First-principles data

[PBEsol ΔSCF on r2SCAN+rVV10 geometries] clean (110) surface of tungsten, surface W atom (bonded to 10 W, and to 2 C and Ru of the adsorbate; level with the adsorbate-free surface's top heavy atom) beside the adsorbed product of the step Ru(dmbd)(CO)3 → Ru(dmbd)(CO)2* + CO* (dmbd = 2,3-dimethylbutadiene), adsorbate coverage of 0.88 per nm² (remark: its lab check passed, but had no case like this; the product may have lower forms): core-level W 4f7/2 binding energy (from the Fermi level, calibrated to one measured line) = 31.23 eV, core-level W 4f7/2 binding-energy shift (relative to the substrate's own line) = -0.16 eV